CaBaSe₆ (space group Amm2, orthorhombic)
functional: PBEsol
remark: doubtful: the cell and its end members may not have kept one structure
enthalpy of mixing ΔH_mix from the Cmcm end members BaSe₃ and CaSe₃: 24.53 meV/atom